Relaxed structures from a DFT study of Sn at the Σ7 (321)[-111] symmetric tilt grain boundary in fcc Rh

They can include metastable forms and reference structures, such as a clean host or a free molecule. Learned potentials proposed many of the starting structures, and made any amorphous part.

A periodic cell (143 Rh and 1 Sn atoms), relaxed in r2SCAN with the first 24 atoms held:
144
Lattice="8.7772 -4.1051 0 2.1943 8.2103 0 0 0 24.8754" pbc="T T T"
Rh 4.859 -0.434 0.525
Rh 2.664 3.671 0.525
Rh 9.247 3.671 0.525
Rh 2.851 1.184 0.847
Rh 9.433 1.184 0.847
Rh 7.239 5.289 0.847
Rh 9.316 -1.677 1.377
Rh 7.122 2.428 1.377
Rh 4.928 6.534 1.377
Rh 0.515 -0.152 1.903
Rh 7.097 -0.152 1.903
Rh 4.903 3.953 1.903
Rh 3.806 -0.152 22.973
Rh 1.611 3.953 22.973
Rh 8.194 3.953 22.973
Rh 6.025 -1.676 23.498
Rh 3.831 2.429 23.498
Rh 10.413 2.429 23.498
Rh 8.336 -2.921 24.029
Rh 6.142 1.184 24.029
Rh 3.947 5.289 24.029
Rh 1.568 -0.434 24.351
Rh 8.15 -0.434 24.351
Rh 5.956 3.671 24.351
Rh 7.136 -2.772 2.42
Rh 4.943 1.335 2.418
Rh 2.748 5.439 2.42
Rh 4.928 -1.332 2.943
Rh 2.734 2.777 2.941
Rh 9.314 2.776 2.943
Rh 2.736 0.145 3.404
Rh 9.315 0.143 3.406
Rh 7.121 4.247 3.406
Rh 0.549 1.616 3.93
Rh 7.131 1.617 3.927
Rh 4.94 5.72 3.934
Rh 7.135 -1.029 4.434
Rh 4.939 3.081 4.438
Rh 2.747 7.193 4.418
Rh 4.948 0.435 4.957
Rh 2.746 4.54 4.956
Rh 9.332 4.54 4.965
Rh 2.748 1.88 5.449
Rh 4.944 -2.211 5.466
Rh 9.328 1.898 5.459
Rh 2.745 -0.738 5.94
Rh 9.322 -0.738 5.941
Rh 7.129 3.364 5.949
Rh 0.559 0.747 6.485
Rh 7.121 0.736 6.465
Rh 4.945 4.848 6.486
Rh 2.745 6.331 6.926
Rh 7.136 -1.893 6.97
Rh 4.937 2.209 6.964
Rh 2.742 3.644 7.445
Rh 4.947 -0.427 7.465
Rh 9.328 3.668 7.473
Rh 2.744 1.025 7.994
Rh 9.288 1.021 7.984
Rh 7.137 5.13 7.998
Rh 9.33 -1.586 8.504
Rh 7.14 2.483 8.496
Rh 4.971 6.614 8.49
Rh 0.557 -0.097 9.034
Rh 7.141 -0.14 9.029
Rh 4.974 3.943 9.018
Rh 7.14 -2.766 9.5
Rh 4.948 1.33 9.491
Sn 2.756 5.446 9.482
Rh 4.945 -1.323 10.005
Rh 2.738 2.746 10.041
Rh 9.285 2.807 10.017
Rh 2.778 0.142 10.542
Rh 9.322 0.13 10.573
Rh 7.143 4.272 10.553
Rh 0.552 1.663 11.075
Rh 7.146 1.675 11.064
Rh 5 5.81 11.104
Rh 7.009 -1.189 11.612
Rh 4.846 2.921 11.588
Rh 2.601 7.012 11.677
Rh 5.013 0.434 11.917
Rh 9.389 4.543 11.923
Rh 2.856 4.509 11.973
Rh 1.745 0.431 12.969
Rh 8.296 0.431 12.98
Rh 6.114 4.527 12.994
Rh 3.746 -1.181 13.312
Rh 1.509 2.903 13.295
Rh 8.119 2.914 13.294
Rh 6.045 -2.432 13.832
Rh 3.85 1.687 13.822
Rh 1.645 5.767 13.841
Rh 6.058 0.15 14.347
Rh 10.457 4.253 14.341
Rh 3.882 4.257 14.378
Rh 8.218 -1.334 14.881
Rh 6.032 2.765 14.88
Rh 3.837 6.877 14.871
Rh 1.654 1.329 15.392
Rh 8.235 1.325 15.4
Rh 6.046 5.435 15.404
Rh 3.849 -0.14 15.861
Rh 1.656 3.958 15.859
Rh 8.244 3.961 15.855
Rh 6.034 -1.615 16.385
Rh 3.841 2.488 16.387
Rh 10.423 2.49 16.384
Rh 8.227 -3.082 16.887
Rh 6.031 1.022 16.891
Rh 3.837 5.131 16.892
Rh 1.641 -0.437 17.411
Rh 8.224 -0.438 17.415
Rh 6.032 3.668 17.414
Rh 1.642 2.207 17.914
Rh 8.224 2.208 17.914
Rh 6.03 6.315 17.917
Rh 3.844 0.738 18.399
Rh 1.651 4.844 18.397
Rh 8.234 4.843 18.396
Rh 6.028 -0.743 18.934
Rh 3.834 3.363 18.933
Rh 10.417 3.363 18.931
Rh 8.232 -2.213 19.415
Rh 6.037 1.892 19.416
Rh 3.843 5.999 19.417
Rh 1.648 0.433 19.917
Rh 8.231 0.433 19.917
Rh 6.037 4.538 19.917
Rh 3.842 -1.027 20.442
Rh 1.647 3.078 20.439
Rh 8.23 3.078 20.439
Rh 6.032 -2.494 20.944
Rh 3.838 1.613 20.945
Rh 1.644 5.717 20.945
Rh 6.022 0.14 21.472
Rh 3.828 4.246 21.471
Rh 10.411 4.245 21.471
Rh 8.219 -1.332 21.932
Rh 6.025 2.774 21.932
Rh 3.829 6.879 21.933
Rh 1.649 1.332 22.454
Rh 8.232 1.332 22.454
Rh 6.037 5.437 22.455

A slab (143 Rh and 1 Sn atoms, net moment 10.1 μB), relaxed in r2SCAN with the first 24 atoms held:
144
Lattice="8.7772 -4.1051 0 2.1943 8.2103 0 0 0 36.84" pbc="T T F"
Rh 3.808 -0.15 16.514
Rh 1.614 3.955 16.514
Rh 8.196 3.955 16.514
Rh 6.025 -1.67 17.04
Rh 3.83 2.435 17.04
Rh 10.413 2.435 17.04
Rh 8.342 -2.913 17.57
Rh 6.148 1.192 17.57
Rh 3.953 5.297 17.57
Rh 1.571 -0.426 17.893
Rh 8.153 -0.427 17.893
Rh 5.959 3.678 17.893
Rh 4.862 -0.426 18.942
Rh 2.667 3.678 18.942
Rh 9.25 3.678 18.942
Rh 2.856 1.192 19.265
Rh 9.439 1.192 19.265
Rh 7.245 5.297 19.265
Rh 9.316 -1.67 19.795
Rh 7.122 2.435 19.795
Rh 4.927 6.54 19.795
Rh 0.517 -0.15 20.321
Rh 7.099 -0.15 20.321
Rh 4.905 3.955 20.321
Rh 1.694 0.467 6.492
Rh 8.277 0.467 6.492
Rh 6.083 4.572 6.492
Rh 3.844 -1.025 6.951
Rh 1.65 3.08 6.951
Rh 8.233 3.08 6.951
Rh 6.035 -2.502 7.414
Rh 3.841 1.603 7.414
Rh 1.647 5.708 7.414
Rh 6.04 0.141 7.868
Rh 3.846 4.246 7.868
Rh 10.429 4.246 7.868
Rh 8.212 -1.348 8.345
Rh 6.017 2.757 8.345
Rh 3.823 6.862 8.345
Rh 1.633 1.313 8.91
Rh 8.216 1.313 8.91
Rh 6.022 5.418 8.91
Rh 3.847 -0.136 9.418
Rh 1.653 3.969 9.418
Rh 8.235 3.969 9.418
Rh 6.045 -1.597 9.921
Rh 3.851 2.508 9.921
Rh 10.434 2.508 9.921
Rh 8.235 -3.061 10.416
Rh 6.041 1.045 10.416
Rh 3.847 5.15 10.416
Rh 1.64 -0.427 10.938
Rh 8.223 -0.427 10.938
Rh 6.029 3.678 10.938
Rh 1.64 2.211 11.424
Rh 8.223 2.211 11.424
Rh 6.029 6.316 11.424
Rh 3.84 0.739 11.919
Rh 1.646 4.844 11.919
Rh 8.229 4.844 11.919
Rh 6.027 -0.746 12.453
Rh 3.833 3.36 12.453
Rh 10.416 3.36 12.453
Rh 8.233 -2.212 12.944
Rh 6.039 1.893 12.944
Rh 3.844 5.998 12.944
Rh 1.651 0.436 13.453
Rh 8.233 0.436 13.453
Rh 6.039 4.541 13.453
Rh 3.845 -1.022 13.972
Rh 1.651 3.083 13.972
Rh 8.234 3.082 13.972
Rh 6.036 -2.489 14.482
Rh 3.842 1.617 14.482
Rh 1.648 5.722 14.482
Rh 6.023 0.141 15.004
Rh 3.829 4.246 15.003
Rh 10.412 4.246 15.004
Rh 8.22 -1.332 15.466
Rh 6.026 2.773 15.466
Rh 3.832 6.878 15.466
Rh 1.652 1.333 15.987
Rh 8.236 1.332 15.987
Rh 6.041 5.438 15.987
Rh 7.138 -2.772 20.848
Rh 4.944 1.333 20.846
Rh 2.751 5.437 20.848
Rh 4.929 -1.332 21.368
Rh 2.736 2.775 21.368
Rh 9.318 2.774 21.367
Rh 2.734 0.142 21.828
Rh 9.316 0.141 21.833
Rh 7.12 4.247 21.831
Rh 7.134 1.618 22.35
Rh 0.553 1.618 22.353
Rh 4.941 5.724 22.358
Rh 7.14 -1.022 22.862
Rh 4.942 3.083 22.863
Rh 2.748 7.186 22.865
Rh 4.943 0.438 23.377
Rh 2.747 4.538 23.384
Rh 9.329 4.54 23.382
Rh 4.942 -2.212 23.888
Rh 2.748 1.895 23.89
Rh 9.326 1.892 23.888
Rh 2.742 -0.739 24.386
Rh 9.324 -0.742 24.389
Rh 7.123 3.358 24.381
Rh 0.548 0.742 24.914
Rh 7.134 0.743 24.912
Rh 4.938 4.845 24.916
Rh 7.129 -1.897 25.402
Rh 4.93 2.212 25.415
Rh 2.738 6.327 25.378
Rh 4.939 -0.424 25.89
Rh 2.742 3.683 25.908
Rh 9.324 3.673 25.896
Rh 2.748 1.025 26.41
Rh 9.34 1.046 26.433
Rh 7.141 5.148 26.416
Rh 9.345 -1.591 26.914
Rh 7.148 2.505 26.916
Rh 4.946 6.604 26.919
Rh 0.56 -0.149 27.424
Rh 7.124 -0.143 27.401
Rh 4.945 3.973 27.426
Rh 7.129 -2.793 27.915
Rh 4.92 1.319 27.932
Rh 2.733 5.426 27.933
Rh 4.942 -1.336 28.469
Rh 2.74 2.762 28.472
Rh 9.311 2.761 28.49
Rh 2.748 0.13 28.973
Rh 9.319 0.129 28.981
Rh 7.136 4.253 28.97
Rh 0.549 1.617 29.413
Rh 7.141 1.593 29.418
Rh 4.968 5.714 29.416
Rh 7.126 -1.033 29.883
Rh 4.977 3.062 29.889
Rh 2.752 7.231 29.896
Rh 4.987 0.448 30.341
Rh 9.362 4.585 30.339
Sn 2.753 4.548 30.553

A slab (144 Rh and 1 Sn atoms, net moment 10.1 μB), relaxed in r2SCAN with the first 24 atoms held:
145
Lattice="8.7772 -4.1051 0 2.1943 8.2103 0 0 0 36.84" pbc="T T F"
Rh 3.808 -0.15 16.514
Rh 1.614 3.955 16.514
Rh 8.196 3.955 16.514
Rh 6.025 -1.67 17.04
Rh 3.83 2.435 17.04
Rh 10.413 2.435 17.04
Rh 8.342 -2.913 17.57
Rh 6.148 1.192 17.57
Rh 3.953 5.297 17.57
Rh 1.571 -0.426 17.893
Rh 8.153 -0.427 17.893
Rh 5.959 3.678 17.893
Rh 4.862 -0.426 18.942
Rh 2.667 3.678 18.942
Rh 9.25 3.678 18.942
Rh 2.856 1.192 19.265
Rh 9.439 1.192 19.265
Rh 7.245 5.297 19.265
Rh 9.316 -1.67 19.795
Rh 7.122 2.435 19.795
Rh 4.927 6.54 19.795
Rh 0.517 -0.15 20.321
Rh 7.099 -0.15 20.321
Rh 4.905 3.955 20.321
Sn 3.85 6.017 5.787
Rh 1.686 0.47 6.461
Rh 8.263 0.456 6.492
Rh 6.081 4.559 6.46
Rh 3.886 -1.012 6.938
Rh 1.637 3.072 6.938
Rh 8.246 3.076 6.953
Rh 1.644 5.708 7.34
Rh 6.026 -2.5 7.409
Rh 3.835 1.584 7.414
Rh 6.059 0.155 7.876
Rh 3.846 4.224 7.869
Rh 10.418 4.259 7.861
Rh 6.018 2.76 8.334
Rh 8.214 -1.341 8.351
Rh 3.825 6.897 8.408
Rh 1.633 1.316 8.902
Rh 8.218 1.317 8.918
Rh 6.031 5.412 8.902
Rh 3.852 -0.137 9.418
Rh 1.658 3.972 9.405
Rh 8.238 3.968 9.415
Rh 6.048 -1.596 9.921
Rh 3.849 2.495 9.929
Rh 10.436 2.507 9.909
Rh 8.239 -3.062 10.406
Rh 6.037 1.043 10.424
Rh 3.849 5.147 10.411
Rh 8.223 -0.426 10.938
Rh 6.027 3.676 10.934
Rh 1.641 -0.417 10.965
Rh 1.639 2.213 11.428
Rh 8.225 2.215 11.422
Rh 6.028 6.314 11.416
Rh 3.845 0.736 11.93
Rh 1.648 4.847 11.908
Rh 8.23 4.843 11.918
Rh 6.029 -0.747 12.456
Rh 3.835 3.361 12.453
Rh 10.416 3.364 12.457
Rh 8.233 -2.212 12.942
Rh 6.039 1.895 12.948
Rh 3.846 5.998 12.945
Rh 8.235 0.437 13.449
Rh 1.651 0.44 13.46
Rh 6.04 4.54 13.452
Rh 3.846 -1.025 13.969
Rh 1.652 3.085 13.969
Rh 8.234 3.083 13.972
Rh 6.036 -2.489 14.482
Rh 3.843 1.616 14.486
Rh 1.648 5.721 14.478
Rh 6.024 0.14 15.005
Rh 3.83 4.248 15.004
Rh 10.411 4.246 15.003
Rh 8.221 -1.33 15.466
Rh 6.026 2.773 15.468
Rh 3.832 6.878 15.467
Rh 1.653 1.333 15.989
Rh 8.236 1.333 15.985
Rh 6.041 5.439 15.987
Rh 7.139 -2.772 20.848
Rh 4.944 1.333 20.848
Rh 2.75 5.438 20.848
Rh 4.93 -1.332 21.369
Rh 2.735 2.773 21.369
Rh 9.319 2.773 21.369
Rh 2.732 0.14 21.831
Rh 9.315 0.14 21.831
Rh 7.121 4.245 21.831
Rh 0.552 1.616 22.353
Rh 7.135 1.616 22.353
Rh 4.94 5.722 22.353
Rh 7.138 -1.023 22.863
Rh 4.943 3.082 22.863
Rh 2.749 7.187 22.863
Rh 4.943 0.436 23.382
Rh 2.749 4.541 23.382
Rh 9.332 4.541 23.382
Rh 4.943 -2.212 23.891
Rh 2.749 1.893 23.891
Rh 9.331 1.893 23.891
Rh 2.737 -0.746 24.382
Rh 9.32 -0.746 24.382
Rh 7.126 3.359 24.382
Rh 0.551 0.739 24.916
Rh 7.133 0.738 24.916
Rh 4.939 4.844 24.916
Rh 7.128 -1.894 25.411
Rh 4.934 2.211 25.411
Rh 2.739 6.316 25.411
Rh 4.934 -0.428 25.897
Rh 2.739 3.677 25.897
Rh 9.322 3.677 25.897
Rh 2.752 1.044 26.419
Rh 9.335 1.044 26.419
Rh 7.14 5.149 26.419
Rh 9.339 -1.598 26.914
Rh 7.145 2.507 26.914
Rh 4.95 6.612 26.914
Rh 0.558 -0.137 27.417
Rh 7.141 -0.137 27.417
Rh 4.946 3.968 27.417
Rh 7.121 -2.792 27.924
Rh 4.927 1.313 27.924
Rh 2.733 5.418 27.924
Rh 4.923 -1.349 28.49
Rh 2.728 2.756 28.49
Rh 9.311 2.756 28.49
Rh 2.751 0.14 28.967
Rh 9.334 0.14 28.967
Rh 7.139 4.245 28.967
Rh 0.552 1.602 29.42
Rh 7.135 1.602 29.42
Rh 4.94 5.707 29.42
Rh 7.138 -1.025 29.884
Rh 4.944 3.08 29.884
Rh 2.749 7.185 29.884
Rh 4.988 0.467 30.343
Rh 2.794 4.572 30.343
Rh 9.377 4.572 30.343

A slab (143 Rh and 1 Sn atoms, net moment 9.5 μB), relaxed in r2SCAN with the first 24 atoms held:
144
Lattice="8.7772 -4.1051 0 2.1943 8.2103 0 0 0 36.84" pbc="T T F"
Rh 3.808 -0.15 16.514
Rh 1.614 3.955 16.514
Rh 8.196 3.955 16.514
Rh 6.025 -1.67 17.04
Rh 3.83 2.435 17.04
Rh 10.413 2.435 17.04
Rh 8.342 -2.913 17.57
Rh 6.148 1.192 17.57
Rh 3.953 5.297 17.57
Rh 1.571 -0.426 17.893
Rh 8.153 -0.427 17.893
Rh 5.959 3.678 17.893
Rh 4.862 -0.426 18.942
Rh 2.667 3.678 18.942
Rh 9.25 3.678 18.942
Rh 2.856 1.192 19.265
Rh 9.439 1.192 19.265
Rh 7.245 5.297 19.265
Rh 9.316 -1.67 19.795
Rh 7.122 2.435 19.795
Rh 4.927 6.54 19.795
Rh 0.517 -0.15 20.321
Rh 7.099 -0.15 20.321
Rh 4.905 3.955 20.321
Rh 1.695 0.467 6.492
Rh 8.278 0.467 6.492
Rh 6.083 4.572 6.492
Rh 3.845 -1.025 6.951
Rh 1.65 3.08 6.951
Rh 8.233 3.08 6.951
Rh 6.036 -2.502 7.415
Rh 3.841 1.603 7.415
Rh 1.647 5.708 7.415
Rh 6.041 0.141 7.868
Rh 3.846 4.246 7.868
Rh 10.429 4.246 7.868
Rh 8.212 -1.348 8.345
Rh 6.018 2.757 8.345
Rh 3.824 6.862 8.345
Rh 1.634 1.313 8.911
Rh 8.217 1.313 8.91
Rh 6.023 5.418 8.91
Rh 3.848 -0.136 9.418
Rh 1.653 3.969 9.418
Rh 8.236 3.969 9.418
Rh 6.046 -1.597 9.921
Rh 3.852 2.508 9.921
Rh 10.434 2.508 9.921
Rh 8.236 -3.061 10.416
Rh 6.042 1.045 10.416
Rh 3.848 5.15 10.416
Rh 1.641 -0.427 10.938
Rh 8.224 -0.427 10.938
Rh 6.029 3.678 10.938
Rh 1.641 2.211 11.424
Rh 8.224 2.211 11.424
Rh 6.029 6.316 11.424
Rh 3.841 0.739 11.919
Rh 1.647 4.844 11.919
Rh 8.229 4.844 11.919
Rh 6.028 -0.745 12.453
Rh 3.833 3.36 12.453
Rh 10.416 3.36 12.453
Rh 8.233 -2.212 12.944
Rh 6.039 1.893 12.944
Rh 3.845 5.998 12.944
Rh 1.651 0.436 13.453
Rh 8.234 0.436 13.453
Rh 6.039 4.541 13.453
Rh 3.845 -1.023 13.972
Rh 1.651 3.083 13.972
Rh 8.234 3.083 13.973
Rh 6.037 -2.488 14.482
Rh 3.843 1.617 14.482
Rh 1.648 5.722 14.482
Rh 6.023 0.141 15.003
Rh 3.829 4.246 15.004
Rh 10.412 4.246 15.004
Rh 8.221 -1.332 15.466
Rh 6.026 2.773 15.466
Rh 3.832 6.878 15.466
Rh 1.652 1.333 15.987
Rh 8.236 1.332 15.987
Rh 6.041 5.438 15.987
Rh 7.138 -2.772 20.847
Rh 4.945 1.334 20.847
Rh 2.751 5.439 20.847
Rh 4.928 -1.331 21.367
Rh 2.734 2.775 21.369
Rh 9.319 2.772 21.37
Rh 2.732 0.143 21.835
Rh 9.315 0.142 21.833
Rh 7.121 4.247 21.829
Rh 0.549 1.614 22.357
Rh 7.135 1.617 22.352
Rh 4.939 5.724 22.354
Rh 7.134 -1.024 22.861
Rh 4.942 3.084 22.86
Rh 2.747 7.186 22.863
Rh 4.941 0.437 23.38
Rh 2.749 4.544 23.386
Rh 9.327 4.539 23.381
Rh 4.941 -2.212 23.889
Rh 2.751 1.899 23.896
Rh 9.336 1.896 23.898
Rh 2.734 -0.744 24.382
Rh 9.318 -0.741 24.378
Rh 7.124 3.362 24.375
Rh 0.55 0.745 24.898
Rh 7.136 0.736 24.911
Rh 4.934 4.845 24.918
Rh 7.128 -1.896 25.409
Rh 4.938 2.212 25.409
Rh 2.743 6.316 25.426
Rh 4.934 -0.428 25.894
Rh 2.733 3.665 25.895
Rh 9.325 3.681 25.899
Rh 2.746 1.032 26.421
Rh 9.342 1.053 26.424
Rh 7.141 5.148 26.415
Rh 9.339 -1.601 26.91
Rh 7.124 2.506 26.899
Rh 4.95 6.614 26.921
Rh 0.559 -0.146 27.446
Rh 7.146 -0.132 27.408
Rh 4.94 3.969 27.414
Rh 7.127 -2.795 27.929
Rh 4.933 1.314 27.919
Rh 2.734 5.425 27.951
Rh 4.925 -1.346 28.489
Rh 2.721 2.747 28.489
Rh 9.293 2.778 28.462
Rh 2.76 0.133 28.962
Rh 9.335 0.161 28.962
Rh 7.136 4.241 28.959
Rh 7.13 1.599 29.419
Rh 0.531 1.665 29.424
Rh 4.979 5.689 29.421
Rh 7.14 -1.001 29.878
Rh 4.953 3.074 29.874
Sn 2.726 7.204 30.197
Rh 4.986 0.463 30.346
Rh 2.812 4.513 30.366
Rh 9.297 4.618 30.368

A slab (143 Rh and 1 Sn atoms, net moment 2.7 μB), relaxed in r2SCAN with the first 24 atoms held:
144
Lattice="8.7772 -4.1051 0 2.1943 8.2103 0 0 0 36.84" pbc="T T F"
Rh 3.808 -0.15 16.514
Rh 1.614 3.955 16.514
Rh 8.196 3.955 16.514
Rh 6.025 -1.67 17.04
Rh 3.83 2.435 17.04
Rh 10.413 2.435 17.04
Rh 8.342 -2.913 17.57
Rh 6.148 1.192 17.57
Rh 3.953 5.297 17.57
Rh 1.571 -0.426 17.893
Rh 8.153 -0.427 17.893
Rh 5.959 3.678 17.893
Rh 4.862 -0.426 18.942
Rh 2.667 3.678 18.942
Rh 9.25 3.678 18.942
Rh 2.856 1.192 19.265
Rh 9.439 1.192 19.265
Rh 7.245 5.297 19.265
Rh 9.316 -1.67 19.795
Rh 7.122 2.435 19.795
Rh 4.927 6.54 19.795
Rh 0.517 -0.15 20.321
Rh 7.099 -0.15 20.321
Rh 4.905 3.955 20.321
Rh 1.694 0.467 6.492
Rh 8.277 0.467 6.492
Rh 6.083 4.572 6.492
Rh 3.844 -1.025 6.951
Rh 1.65 3.08 6.951
Rh 8.233 3.08 6.951
Rh 6.035 -2.502 7.414
Rh 3.841 1.603 7.414
Rh 1.647 5.708 7.414
Rh 6.04 0.141 7.868
Rh 3.846 4.246 7.868
Rh 10.429 4.246 7.868
Rh 8.212 -1.348 8.345
Rh 6.017 2.757 8.345
Rh 3.823 6.862 8.345
Rh 1.633 1.313 8.91
Rh 8.216 1.313 8.91
Rh 6.022 5.418 8.91
Rh 3.847 -0.136 9.418
Rh 1.653 3.969 9.418
Rh 8.235 3.969 9.418
Rh 6.045 -1.597 9.921
Rh 3.851 2.508 9.921
Rh 10.434 2.508 9.921
Rh 8.235 -3.061 10.416
Rh 6.041 1.045 10.416
Rh 3.847 5.15 10.416
Rh 1.64 -0.427 10.938
Rh 8.223 -0.427 10.938
Rh 6.029 3.678 10.938
Rh 1.64 2.211 11.424
Rh 8.223 2.211 11.424
Rh 6.029 6.316 11.424
Rh 3.84 0.739 11.919
Rh 1.646 4.844 11.919
Rh 8.229 4.844 11.919
Rh 6.027 -0.746 12.453
Rh 3.833 3.36 12.453
Rh 10.416 3.36 12.453
Rh 8.233 -2.212 12.944
Rh 6.039 1.893 12.944
Rh 3.844 5.998 12.944
Rh 1.651 0.436 13.453
Rh 8.233 0.436 13.453
Rh 6.039 4.541 13.453
Rh 3.845 -1.022 13.972
Rh 1.651 3.083 13.972
Rh 8.234 3.082 13.972
Rh 6.036 -2.489 14.482
Rh 3.842 1.617 14.482
Rh 1.648 5.722 14.482
Rh 6.023 0.141 15.004
Rh 3.829 4.246 15.003
Rh 10.412 4.246 15.004
Rh 8.22 -1.332 15.466
Rh 6.026 2.773 15.466
Rh 3.832 6.878 15.466
Rh 1.652 1.333 15.987
Rh 8.236 1.332 15.987
Rh 6.041 5.438 15.987
Rh 7.138 -2.772 20.848
Rh 4.944 1.333 20.846
Rh 2.751 5.437 20.848
Rh 4.929 -1.332 21.368
Rh 2.736 2.775 21.368
Rh 9.318 2.774 21.367
Rh 2.734 0.142 21.828
Rh 9.316 0.141 21.833
Rh 7.12 4.247 21.831
Rh 7.134 1.618 22.35
Rh 0.553 1.618 22.353
Rh 4.941 5.724 22.358
Rh 7.14 -1.022 22.862
Rh 4.942 3.083 22.863
Rh 2.748 7.186 22.865
Rh 4.943 0.438 23.377
Rh 2.747 4.538 23.384
Rh 9.329 4.54 23.382
Rh 4.942 -2.212 23.888
Rh 2.748 1.895 23.89
Rh 9.326 1.892 23.888
Rh 2.742 -0.739 24.386
Rh 9.324 -0.742 24.389
Rh 7.123 3.358 24.381
Rh 0.548 0.742 24.914
Rh 7.134 0.743 24.912
Rh 4.938 4.845 24.916
Rh 7.129 -1.897 25.402
Rh 4.93 2.212 25.415
Rh 2.738 6.327 25.378
Rh 4.939 -0.424 25.89
Rh 2.742 3.683 25.908
Rh 9.324 3.673 25.896
Rh 2.748 1.025 26.41
Rh 9.34 1.046 26.433
Rh 7.141 5.148 26.416
Rh 9.345 -1.591 26.914
Rh 7.148 2.505 26.916
Rh 4.946 6.604 26.919
Rh 0.56 -0.149 27.424
Rh 7.124 -0.143 27.401
Rh 4.945 3.973 27.426
Rh 7.129 -2.793 27.915
Rh 4.92 1.319 27.932
Rh 2.733 5.426 27.933
Rh 4.942 -1.336 28.469
Rh 2.74 2.762 28.472
Rh 9.311 2.761 28.49
Rh 2.748 0.13 28.973
Rh 9.319 0.129 28.981
Rh 7.136 4.253 28.97
Rh 0.549 1.617 29.413
Rh 7.141 1.593 29.418
Rh 4.968 5.714 29.416
Rh 7.126 -1.033 29.883
Rh 4.977 3.062 29.889
Rh 2.752 7.231 29.896
Rh 4.987 0.448 30.341
Rh 9.362 4.585 30.339
Sn 2.753 4.548 30.553

A slab (144 Rh and 1 Sn atoms, net moment 2.6 μB), relaxed in r2SCAN with the first 24 atoms held:
145
Lattice="8.7772 -4.1051 0 2.1943 8.2103 0 0 0 36.84" pbc="T T F"
Rh 3.808 -0.15 16.514
Rh 1.614 3.955 16.514
Rh 8.196 3.955 16.514
Rh 6.025 -1.67 17.04
Rh 3.83 2.435 17.04
Rh 10.413 2.435 17.04
Rh 8.342 -2.913 17.57
Rh 6.148 1.192 17.57
Rh 3.953 5.297 17.57
Rh 1.571 -0.426 17.893
Rh 8.153 -0.427 17.893
Rh 5.959 3.678 17.893
Rh 4.862 -0.426 18.942
Rh 2.667 3.678 18.942
Rh 9.25 3.678 18.942
Rh 2.856 1.192 19.265
Rh 9.439 1.192 19.265
Rh 7.245 5.297 19.265
Rh 9.316 -1.67 19.795
Rh 7.122 2.435 19.795
Rh 4.927 6.54 19.795
Rh 0.517 -0.15 20.321
Rh 7.099 -0.15 20.321
Rh 4.905 3.955 20.321
Sn 3.85 6.017 5.787
Rh 1.686 0.47 6.461
Rh 8.263 0.456 6.492
Rh 6.081 4.559 6.46
Rh 3.886 -1.012 6.938
Rh 1.637 3.072 6.938
Rh 8.246 3.076 6.953
Rh 1.644 5.708 7.34
Rh 6.026 -2.5 7.409
Rh 3.835 1.584 7.414
Rh 6.059 0.155 7.876
Rh 3.846 4.224 7.869
Rh 10.418 4.259 7.861
Rh 6.018 2.76 8.334
Rh 8.214 -1.341 8.351
Rh 3.825 6.897 8.408
Rh 1.633 1.316 8.902
Rh 8.218 1.317 8.918
Rh 6.031 5.412 8.902
Rh 3.852 -0.137 9.418
Rh 1.658 3.972 9.405
Rh 8.238 3.968 9.415
Rh 6.048 -1.596 9.921
Rh 3.849 2.495 9.929
Rh 10.436 2.507 9.909
Rh 8.239 -3.062 10.406
Rh 6.037 1.043 10.424
Rh 3.849 5.147 10.411
Rh 8.223 -0.426 10.938
Rh 6.027 3.676 10.934
Rh 1.641 -0.417 10.965
Rh 1.639 2.213 11.428
Rh 8.225 2.215 11.422
Rh 6.028 6.314 11.416
Rh 3.845 0.736 11.93
Rh 1.648 4.847 11.908
Rh 8.23 4.843 11.918
Rh 6.029 -0.747 12.456
Rh 3.835 3.361 12.453
Rh 10.416 3.364 12.457
Rh 8.233 -2.212 12.942
Rh 6.039 1.895 12.948
Rh 3.846 5.998 12.945
Rh 8.235 0.437 13.449
Rh 1.651 0.44 13.46
Rh 6.04 4.54 13.452
Rh 3.846 -1.025 13.969
Rh 1.652 3.085 13.969
Rh 8.234 3.083 13.972
Rh 6.036 -2.489 14.482
Rh 3.843 1.616 14.486
Rh 1.648 5.721 14.478
Rh 6.024 0.14 15.005
Rh 3.83 4.248 15.004
Rh 10.411 4.246 15.003
Rh 8.221 -1.33 15.466
Rh 6.026 2.773 15.468
Rh 3.832 6.878 15.467
Rh 1.653 1.333 15.989
Rh 8.236 1.333 15.985
Rh 6.041 5.439 15.987
Rh 7.139 -2.772 20.848
Rh 4.944 1.333 20.848
Rh 2.75 5.438 20.848
Rh 4.93 -1.332 21.369
Rh 2.735 2.773 21.369
Rh 9.319 2.773 21.369
Rh 2.732 0.14 21.831
Rh 9.315 0.14 21.831
Rh 7.121 4.245 21.831
Rh 0.552 1.616 22.353
Rh 7.135 1.616 22.353
Rh 4.94 5.722 22.353
Rh 7.138 -1.023 22.863
Rh 4.943 3.082 22.863
Rh 2.749 7.187 22.863
Rh 4.943 0.436 23.382
Rh 2.749 4.541 23.382
Rh 9.332 4.541 23.382
Rh 4.943 -2.212 23.891
Rh 2.749 1.893 23.891
Rh 9.331 1.893 23.891
Rh 2.737 -0.746 24.382
Rh 9.32 -0.746 24.382
Rh 7.126 3.359 24.382
Rh 0.551 0.739 24.916
Rh 7.133 0.738 24.916
Rh 4.939 4.844 24.916
Rh 7.128 -1.894 25.411
Rh 4.934 2.211 25.411
Rh 2.739 6.316 25.411
Rh 4.934 -0.428 25.897
Rh 2.739 3.677 25.897
Rh 9.322 3.677 25.897
Rh 2.752 1.044 26.419
Rh 9.335 1.044 26.419
Rh 7.14 5.149 26.419
Rh 9.339 -1.598 26.914
Rh 7.145 2.507 26.914
Rh 4.95 6.612 26.914
Rh 0.558 -0.137 27.417
Rh 7.141 -0.137 27.417
Rh 4.946 3.968 27.417
Rh 7.121 -2.792 27.924
Rh 4.927 1.313 27.924
Rh 2.733 5.418 27.924
Rh 4.923 -1.349 28.49
Rh 2.728 2.756 28.49
Rh 9.311 2.756 28.49
Rh 2.751 0.14 28.967
Rh 9.334 0.14 28.967
Rh 7.139 4.245 28.967
Rh 0.552 1.602 29.42
Rh 7.135 1.602 29.42
Rh 4.94 5.707 29.42
Rh 7.138 -1.025 29.884
Rh 4.944 3.08 29.884
Rh 2.749 7.185 29.884
Rh 4.988 0.467 30.343
Rh 2.794 4.572 30.343
Rh 9.377 4.572 30.343
